First-principles data

Compound & Method & Remark & Thermodynamic threshold energy at 0 K [eV] \\
\hline
the gas-phase dissociative ionization e⁻ + GeCl3(OSiH3) → GeCl3⁺ + SiH3O + 2 e⁻ & PBE0-D3(BJ)//ωB97X-D3(BJ) & not checked against measurements & 12.65 \\
gas-phase dissociative electron attachment e⁻ + RhMe(CO)2 → RhMe(CO)⁻ + CO & r²SCAN-D4//ωB97X-D3(BJ) & not checked against measurements & 0.46 \\
dissociative electron attachment to gas-phase B(GeH3)Cl2 yielding Cl⁻ and B(GeH3)Cl & B2GP-PLYP-D3(BJ)//ωB97X-D3(BJ) & not checked against measurements & 1.52 \\
gas-phase dissociative ionization e⁻ + GaMe3(CO) → GaMe3⁺ + CO + 2 e⁻ & r²SCAN-D4//ωB97X-D3(BJ) & not checked against measurements & 8.55 \\